DFT results

When the asymmetric 52.2° grain boundary (5 -11 3)/(-5 -9 7) (Σ31) in fcc Rh is calculated with r2SCAN (remark: not checked against measurements), the grain boundary energy is 1.34 J m⁻².
When the fcc Al Σ11[1-10](332) STGB is calculated with r2SCAN (remark: this method missed its lab check), the grain boundary energy is 0.542 J m⁻² and the excess volume per unit area is 0.36 Å.
We ran PBEsol on the (201) twin grain boundary in MnP-structure NiSi (remark: not checked against measurements) and found that its grain boundary energy is 0.817 J m⁻².
When the (22-43)[1-100] symmetric tilt GB in hcp Ti is calculated with r2SCAN (remark: this method missed its lab check), the grain boundary energy is 0.655 J m⁻² and the excess volume per unit area is 0.15 Å.
When the (33-62) twin boundary in WC-type TaN is calculated with RPBE (remark: not checked against measurements), the grain boundary energy is 2.423 J m⁻².
When the Sigma 57 (558)[1-10] symmetrical tilt GB in tungsten with the bcc structure is calculated with PBEsol (remark: the same calculation in r2SCAN missed its lab check), the grain boundary energy is 2.185 J m⁻².
When the Sigma 57 (871)[-111] symmetrical tilt GB in tantalum with the bcc structure is calculated with RPBE (remark: the same calculation in r2SCAN missed its lab check; may depend on the cell's size), the grain boundary energy is 0.872 J m⁻².
When the Σ97 (940)[001] symmetric tilt grain boundary in fcc Cu is calculated with RPBE (remark: the same calculation in r2SCAN missed its lab check), the grain boundary energy is 0.866 J m⁻².
When the (11-26)[1-100] symmetric tilt grain boundary in hcp Os is calculated with r2SCAN (remark: this method missed its lab check), the grain boundary energy is 2.413 J m⁻² and the excess volume per unit area is 0.32 Å.
When the Σ7 (111) twist grain boundary in diamond-cubic Si is calculated with PBEsol (remark: not checked against measurements; may depend on the cell's size), the grain boundary energy is 0.509 J m⁻².
When the asymmetric 44.4° grain boundary (1 -11 5)/(-1 -1 1) (Σ21) in fluorite NiSi2 is calculated with PBEsol (remark: not checked against measurements), the grain boundary energy is 1.05 J m⁻².
When the Σ33 (225)[1-10] symmetric tilt grain boundary in rock-salt TiN is calculated with r2SCAN (remark: not checked against measurements), the grain boundary energy is 2.782 J m⁻² and the excess volume per unit area is 0.56 Å.